Compound & Space group & Theory & Result & experimental value \\
\hline
Tl3Ce3GeS8 & R-3m & r²SCAN+rVV10 & magnetisation 0.028 T; spin polarisation at Fermi level 100 % & - \\
BaPtBi & P63/mmc & r²SCAN+rVV10 & magnetisation 0.032 T; spin polarisation at Fermi level -48 % & - \\
Ti₅Zn₄Al & P4/mmm & r²SCAN & magnetisation 0.21 T; spin polarisation at Fermi level 7 % & - \\
Fr₂UBr₆ & Fm-3m & r²SCAN+U & magnetisation 0.064 T & - \\
PdPtF₆ & R-3 & r²SCAN & magnetisation 0.22 T & saturation moment per atom 0.212 μB (LiSbF6 type, 4.2 K, magnetization vs 1/H) \\
Hf3Zr3CoGa2 & P-62m & r²SCAN & magnetisation 0.060 T; spin polarisation at Fermi level -15 % & - \\
Fe₂Ni₅Ir₂ & C2/m & r²SCAN & magnetisation 1.18 T; spin polarisation at Fermi level -52 % & - \\
Cs₄VS₄ & P4₂/nmc & r²SCAN+rVV10 & magnetisation 0.036 T & - \\
MnV(PO₄)₂ & P2₁/m & r²SCAN+U & magnetisation 0.49 T & - \\
Ca3GeN & Pm-3m & r²SCAN & magnetisation 0.059 T; spin polarisation at Fermi level -44 % & - \\
Cu2Cr3HfS8 & Pmna & r²SCAN & magnetisation 0.38 T; spin polarisation at Fermi level 72 % & - \\
La4Ag2ZnAl & R-3m & r²SCAN & magnetisation 0.042 T; spin polarisation at Fermi level 33 % & - \\
Rb₃AcF₇ & Cm & r²SCAN & magnetisation 0.046 T; spin polarisation at Fermi level -100 % & - \\
Y₄PtSe₃ & I4/mmm & r²SCAN & magnetisation 0.083 T; spin polarisation at Fermi level -15 % & - \\
Sc₅Sn₂As & I4/mcm & r²SCAN & magnetisation 0.16 T; spin polarisation at Fermi level 62 % & - \\
MgV4S8 & F-43m & r²SCAN & magnetisation 0.29 T & - \\